Simulation summary

Calculations on a (0001) slab of Ba2TeI2 (P-3m1) with r2SCAN+rVV10 yield an ionization potential of 6.5 eV.
With r2SCAN+rVV10, we obtain for the (10-12) surface of LiBaSb (P63/mmc) an ionization potential of 3.5 eV.
Calculations on a (0001) slab of Sn2CaCl6 (R-3m) with r2SCAN+rVV10 yield an ionization potential of 6.9 eV.
Calculations on a (100) slab of cobalt sulfoantimonide (P21/c) (NM calculation) with r2SCAN+rVV10 yield an ionization potential of 4.9 eV.
Calculations on a (101) slab of CuYS2 (Pnma) with r2SCAN+rVV10 yield an ionization potential of 5.0 eV.
Calculations on a (0001) slab of GaCdI3 (P-31m) with r2SCAN+rVV10 yield an ionization potential of 5.0 eV.
Calculations on a (0001) slab of NbNaO2 (P63/mmc) with r²SCAN yield an ionization potential of 2.7 eV.
With r2SCAN+rVV10, we obtain for the (101) surface of marcasite-type NiSe2 (Pnnm) an ionization potential of 4.9 eV.